| Compound | Symmetry | Theory | Remark | Result |
|---|---|---|---|---|
| NiAlAm3S7 | No. 173 | r2SCAN meta-GGA | - | ⟨V_Bader⟩(Ni) 10.3 Å3; ⟨V_Bader⟩(Al) 5.0 Å3; ⟨V_Bader⟩(Am) 19.9 Å3; ⟨V_Bader⟩(S) 26.0 Å3 |
| Hf2NiRhCu2Al2 | No. 115 | r2SCAN meta-GGA | - | ⟨V_Bader⟩(Hf) 13.1 Å3; ⟨V_Bader⟩(Ni) 18.0 Å3; ⟨V_Bader⟩(Rh) 23.0 Å3; ⟨V_Bader⟩(Cu) 15.7 Å3; ⟨V_Bader⟩(Al) 9.4 Å3 |
| Zr3Pd4Bi4 | No. 121 | r2SCAN meta-GGA | - | n-type DOS effective mass 0.35 m_0; Nc at 300 K 5.2e+18 per cm³; gap to the next-higher conduction band 0.16 eV; hole effective mass 0.62 m_0; m*_DOS,h 1.8 m_0; effective density of states in the valence band at 300 K 5.9e+19 per cm³ |
| Rb3Cu2AuCl8 | No. 164 | r2SCAN+rVV10 | - | NN Cu–Cl separation 2.15 angstrom; NN Au–Cl separation 2.57 angstrom; NN Rb–Cl separation 3.10 angstrom |
| Ca2Pd3Ag | No. 194 | r2SCAN meta-GGA | - | nearest-neighbour Pd–Pd distance 2.71 angstrom; NN Pd–Ag separation 2.74 angstrom; NN Ca–Pd separation 3.20 angstrom |
| CdNiF5 | No. 15 | r2SCAN+U | - | NN Ni–F separation 1.79 angstrom; NN Cd–F separation 2.18 angstrom |
| CsTaVS5 | P-1 | r2SCAN+rVV10 | - | average Bader charge of Cs 0.84 e; average Bader charge of Ta 2.18 e; average Bader charge of V 1.56 e; average Bader charge of S -0.92 e |
| Ca2ScPd4Sn3 | No. 115 | r2SCAN meta-GGA | - | imaginary part of the interband dielectric function at 0.5 eV 73; imaginary part of the interband dielectric function at 0.75 eV 62; imaginary part of the interband dielectric function at 1 eV 31; imaginary part of the interband dielectric function at 1.25 eV 22; imaginary part of the interband dielectric function at 1.5 eV 18; imaginary part of the interband dielectric function at 2 eV 11 |
| BaLa2MgCo | No. 123 | r2SCAN meta-GGA | metallic, and in good metals electrons carry most of the heat | ratio of bulk to shear moduli (K/G) 1.79; longitudinal sound velocity 3.35 km/s; transverse wave speed cT 1.90 km/s; Debye velocity 2.11 km/s; Debye temperature (ΘD) 198 K; amorphous limit of the lattice thermal conductivity 0.39 W/(m·K) |
| Cs2LiScCl6 | R-3m | r2SCAN+rVV10 | - | incompressibility 24 GPa |
| MgMoIr2 | No. 123 | r2SCAN meta-GGA | - | total DOS at the Fermi energy calculated with SOC 0.56 per eV per atom |
| LaYSc2 | Fm-3m | r2SCAN meta-GGA | - | imaginary part of the interband dielectric function at 3 eV 14; imaginary part of the interband dielectric function at 5 eV 4.0 |
| Ba2Cu(AsO4)2 | P-1 | r2SCAN+U | - | calculated energy band gap 2.48 eV |
| Y2VO4(PO4) | I-4m2 | r2SCAN meta-GGA | - | n-type DOS effective mass 1.9 m_0; Nc at 300 K 6.8e+19 per cm³; gap to the next-higher conduction band 0.31 eV; hole effective mass 5.0 m_0; m*_DOS,h 5.7 m_0; effective density of states in the valence band at 300 K 3.4e+20 per cm³ |
| AgMgVCl6 | No. 163 | r2SCAN+U | - | hole effective mass in the ab plane 8.6 m_0; hole effective mass along the c axis 3.6 m_0 |
| KNbCl6 | C2/c | HSE06 hybrid DFT | - | calculated energy band gap 3.23 eV |